Calculated properties

* hydroxylated β-Ga2O3(010), with 5.8 terminal OH and 5.8 bridging OH per nm², reaction O-H* + Ga(iPr)3 → O-Ga(iPr)2* + C3H8 (first ligand exchange), 1.37 nm² cell: r2SCAN+rVV10 (remark: not checked against measurements) E_ads of the unreacted molecule (negative = bound) -1.45 eV, overall reaction energy, from separated reactants to separated products -2.14 eV, reaction energy ΔE, separated reactants → separated products, at the most favorable site found -2.37 eV, energy of the adsorbed products relative to the separated reactants, before desorption -2.42 eV, energy needed to release the adsorbed product into the gas phase 0.28 eV
* hydroxylated α-Al₂O₃(0001) slab carrying 15.3 bridging OH groups per square nanometre, reaction O-Al(OMe)2* + H2O → O-Al(OH)(OMe)* + MeOH (co-reactant's ligand exchange; following O-H* + Al(OMe)3 → O-Al(OMe)2* + MeOH; the grafted Al is bonded to one O and two OH of the surface), cell area 1.37 nm²: RPBE//r2SCAN+rVV10 (remark: not checked against measurements) binding energy of the reactant to the surface (negative if bound) -0.10 eV, energy of the separated products relative to the separated reactants -0.08 eV, ΔE_rxn (separated reactants → separated products, best site found) -0.20 eV, reaction energy ΔEr before product desorption, referenced to the separated reactants 0.17 eV, energy change on desorption of the product molecule (adsorbed → gas) -0.25 eV
* α-cristobalite SiO₂(101) at a hydroxyl coverage of 4.9 nm⁻² (one OH per silanol Si), reaction O-Sn(NMe2)2(OH)* + H2O → O-Sn(NMe2)(OH)2* + HNMe2 (co-reactant's ligand exchange; following O-H* + Sn(NMe2)4 → O-Sn(NMe2)3* + HNMe2 and then O-Sn(NMe2)3* + H2O → O-Sn(NMe2)2(OH)* + HNMe2; the grafted Sn is bonded to one O of the surface), cell area 1.63 nm²: HSE06-D3(BJ)//r2SCAN+rVV10 with a CCSD(T) cluster correction (remark: not checked against measurements) binding energy of the reactant to the surface (negative if bound) -0.75 eV, energy of the separated products relative to the separated reactants -0.14 eV, reaction energy ΔEr before product desorption, referenced to the separated reactants -1.35 eV, energy change on desorption of the product molecule (adsorbed → gas) 1.21 eV
* hydrogen-passivated Si(100)-2×1 surface with one H bonded to each dimer Si atom, reaction Si-H* + SiH3(NMe2) → Si-SiH3* + HNMe2 (ligand exchange on a hydrogen-ended surface), cell area 1.18 nm²: HSE06-D3(BJ)//r2SCAN+rVV10 with a CCSD(T) cluster correction (remark: not checked against measurements) binding energy of the reactant to the surface (negative if bound) -0.46 eV, energy of the separated products relative to the separated reactants 0.09 eV, reaction energy ΔEr before product desorption, referenced to the separated reactants -0.21 eV, energy change on desorption of the product molecule (adsorbed → gas) 0.29 eV
* diamond(100)-(2×1), with one F on each dimer atom, etch step (*C)2(*CF)CF + HF(g) → (*C)(*CF)CF2 + *CH (HF breaking the C-C back bond), 1.01 nm² cell: HSE06-D3(BJ)//r2SCAN+rVV10 with a ωB97M-V cluster correction (remark: not checked against measurements) adsorption energy ΔE_ads of the unreacted species (more negative = more strongly bound) -0.06 eV, energy change on forming the product from the separated reactants 4.90 eV
* (0001) facet of LaF₃, ligand transfer F* + Al(CH3)2(OCH3) → OCH3* + AlF(CH3)2, which hands OCH3 to a top La atom (originally bonded to 9 F), 1.33 nm² supercell: rev-vdW-DF2//r2SCAN+rVV10 (remark: not checked against measurements) adsorption energy E_ads prior to reaction, with negative values for exothermic adsorption -1.96 eV
* otherwise uncovered (101̄0) surface of In₀.₂₅Ga₀.₇₅N, reaction NH3(g) + CH3* → NH2* + CH4(g) (exchange with a surface group; the molecule's H atom bonds to the surface group's C atom, and the rest of the molecule stays on the surface) at a surface Ga atom, H bonded to a neighbouring N, A = 1.39 nm² per cell: ωB97M-V//r2SCAN+rVV10 (remark: not checked against measurements; one random arrangement of the alloy) E_ads of the unreacted molecule (negative = bound) -1.57 eV, overall reaction energy, from separated reactants to separated products -0.37 eV, energy of the adsorbed products relative to the separated reactants, before desorption -0.66 eV, energy needed to release the adsorbed product into the gas phase 0.29 eV
* β-Si3N4(0001) with 6.0 Si-H and 6.0 NH per nm², etch step (*N)2(*NH)SiH + HCl(g) → (*N)(*NH)SiHCl + *NH (HCl breaking the Si-N back bond (to *N)), 1.50 nm² cell: r2SCAN+rVV10 (remark: not checked against measurements) adsorption energy ΔE_ads of the unreacted species (more negative = more strongly bound) -0.35 eV, energy change on forming the product from the separated reactants 0.82 eV, reaction energy from separated reactants to product at the most favorable site found 0.02 eV
* amorphous-phase ZrF₄, ligand transfer F* + AlCl(CH3)2 → Cl* + AlF(CH3)2, which hands Cl to a top Zr atom (originally bonded to 6 F), 1.39 nm² supercell: rev-vdW-DF2//r2SCAN+rVV10 (remark: not checked against measurements; one site of one small amorphous model) adsorption energy E_ads prior to reaction, with negative values for exothermic adsorption -1.29 eV, net reaction energy including product desorption, relative to the separated reactants 0.03 eV, ΔE from separated reactants to adsorbed products, prior to desorption -1.22 eV, energy of the desorbed gaseous product relative to its adsorbed state 1.26 eV
* F-covered 4H-SiC(0001̄) with one adatom bound to each topmost C, etch step (*Si)3CF + HF(g) → (*Si)2CHF + *SiF (HF breaking the C-Si back bond), cell area 0.98 nm²: HSE06-D3(BJ)//r2SCAN+rVV10 with a ωB97M-V cluster correction (remark: not checked against measurements; on the hexagonally stacked one of this polytype's two terraces) adsorption energy ΔE_ads of the unreacted species (more negative = more strongly bound) -0.07 eV
* dimerized Si₀.₅Ge₀.₅(100)-(2×1) with all dimer atoms singly capped by hydrogen, etch step (*Ge)2(*SiH)Ge• + CCl4(g) → (*Ge)2(*SiH)GeCl + CCl3(g) (the dangling bond taking Cl from CCl4), cell area 1.22 nm²: RPBE//r2SCAN+rVV10 (remark: not checked against measurements; one random arrangement of the alloy) adsorption energy ΔE_ads of the unreacted species (more negative = more strongly bound) 0.09 eV, energy of the separated products relative to the separated reactants -0.82 eV, reaction energy before product desorption (relative to isolated reactants) -0.68 eV, energy required to desorb the volatile reaction product -0.14 eV
* amorphous-phase HfF₄, ligand transfer F* + BBr3 → Br* + BFBr2, which hands Br to a top Hf atom (originally bonded to 6 F), 1.39 nm² supercell: ωB97M-V//r2SCAN+rVV10 (remark: not checked against measurements; one site of one small amorphous model) adsorption energy E_ads prior to reaction, with negative values for exothermic adsorption -0.69 eV, net reaction energy including product desorption, relative to the separated reactants -0.49 eV, ΔE from separated reactants to adsorbed products, prior to desorption -0.79 eV, energy of the desorbed gaseous product relative to its adsorbed state 0.30 eV